Simulation summary

Hf2CSi (Pmn2_1), (100) face, d_slab = 8.0 Å / PET-MAD-S 1.6 (machine-learned potential) / γ_surf: 2.58 J m⁻²
TaN (P63/mmc), (10-10) surface, 5.1 Å film / PET-OMat-S (machine-learned potential) / γ_surf: 1.68 J m⁻²
MnZn (Pm-3m), (110) face, d_slab = 6.2 Å / DFT-PBE (remark: doubtful: it includes the strain energy of another functional's geometry) / γ_surf: 1.53 J m⁻²
AlVO4 (I-4m2), (100) surface, 7.4 Å film / PET-OMat-S (machine-learned potential) / γ_surf: 0.27 J m⁻²
MnFe2Ni3 (Pmmm), (110) face, d_slab = 8.1 Å / PET-OMat-S (machine-learned potential) / γ_surf: 2.03 J m⁻²
Nowotny–Juza LiMgAs, (110) face, d_slab = 11.0 Å / DFT-PBE / γ_surf: 0.65 J m⁻²
C54 TiSi2 (Fddd), (001) face, d_slab = 6.4 Å / DFT-PBE / γ_surf: 1.91 J m⁻²
hcp Pb (P6_3/mmc), (10-10) face, d_slab = 9.0 Å / DFT-r2SCAN / γ_surf: 0.35 J m⁻²; vs lab value: Pb (Fm-3m): mean surface energy 0.56 J/m² (generally measured just below the melting point)
hexagonal ZnTiO3, (0001) face, d_slab = 9.4 Å / rigid-ion Morse (force field) / γ_surf: 0.98 J m⁻²
rock-salt LiCl (Fm-3m), (001) surface, 10.3 Å film / PBE+D3 / γ_surf: 0.37 J m⁻²
Cu, (001) face, d_slab = 7.3 Å / DFT-r2SCAN / γ_surf: 1.71 J m⁻²; vs lab value: Cu (Fm-3m): mean surface energy 1.65 J/m² (solid-vapour)
Mg3Zn2O5 (Immm), (001) face, d_slab = 15.0 Å / WC (remark: doubtful: it includes the strain energy of another functional's geometry) / γ_surf: 2.14 J m⁻²
cubic PdSe2, (100) face, d_slab = 9.3 Å / PET-OMat-S (machine-learned potential) / γ_surf: 0.21 J m⁻²
Pb2SSe (P4/nmm), (100) surface, 4.3 Å film / DFT-PBEsol / γ_surf: 0.25 J m⁻²
Zn2SeTe (P3m1), (11-20) face, d_slab = 8.3 Å / DFT (LDA) / γ_surf: 0.36 J m⁻²
Al3As2Sb (P3m1), (11-20) face, d_slab = 8.3 Å / DFT-PBE (remark: doubtful: it includes the strain energy of another functional's geometry) / γ_surf: 0.57 J m⁻²
CsCuO (Cmcm), (100) face, d_slab = 5.9 Å / MACE-MPA-0+D3(BJ) (machine-learned potential) / γ_surf: 0.30 J m⁻²
CaCd2P2 (P-3m1), (11-20) surface, 8.6 Å film / PBE+D3(BJ) / γ_surf: 1.03 J m⁻²
alpha-cristobalite SiO2, (001) face, d_slab = 5.2 Å / BKS (force field) / γ_surf: 3.13 J m⁻²; vs lab value: SiO2 (amorphous): mean surface energy 0.26 J/m² (296 K, total surface energy (enthalpy), heat of solution)
monoclinic WP2, (100) face, d_slab = 11.1 Å / DFT-PBEsol / γ_surf: 1.79 J m⁻²
RuNi (C2/m), (100) surface, 16.7 Å film / DFT-PBE (remark: doubtful: it includes the strain energy of another functional's geometry) / γ_surf: 2.41 J m⁻²
orthorhombic InS, (001) face, d_slab = 7.9 Å / DFT-PBEsol / γ_surf: 0.37 J m⁻²
wurtzite GaAs (P63mc), (10-10) surface, 13.9 Å film / PBE+D3(BJ) (remark: doubtful: it includes the strain energy of another functional's geometry) / γ_surf: 0.73 J m⁻²; vs lab value: GaAs (zinc-blende, F-43m): surface energy 0.86 J/m² ((110) face)
fluorite-type SrCl2 (Fm-3m), (111) face, d_slab = 16.0 Å / PET-OMat-S (machine-learned potential) / γ_surf: 0.17 J m⁻²
Si5C2Ge3 (I-4m2), (100) surface, 7.1 Å film / DFT-r2SCAN (remark: doubtful: it includes the strain energy of another functional's geometry) / γ_surf: 1.12 J m⁻²
Ca4ZnO5 (I4/m), (110) surface, 21.1 Å film / DFT-PBE / γ_surf: 1.06 J m⁻²
InSe (Pnnm), (010) surface, 22.1 Å film / MACE-MPA-0+D3(BJ) (machine-learned potential) / γ_surf: 0.64 J m⁻²
YAl2N3 (P2_1/m), (100) face, d_slab = 16.7 Å / r2SCAN+SOC (remark: doubtful: it includes the strain energy of another functional's geometry) / γ_surf: 3.14 J m⁻²
HfZrNi2Sn2 (R3m), (11-20) face, d_slab = 8.5 Å / DFT-PBE (remark: doubtful: it includes the strain energy of another functional's geometry) / γ_surf: 2.04 J m⁻²
Ta3WMo2 (Amm2), (010) face, d_slab = 9.6 Å / DFT-PBEsol / γ_surf: 3.63 J m⁻²
BaSr4O5 (Immm), (010) face, d_slab = 5.2 Å / DFT-PBE (remark: doubtful: it includes the strain energy of another functional's geometry) / γ_surf: 0.37 J m⁻²
half-Heusler TiPtGe, (110) face, d_slab = 10.5 Å / DFT (LDA) (remark: doubtful: it includes the strain energy of another functional's geometry) / γ_surf: 2.27 J m⁻²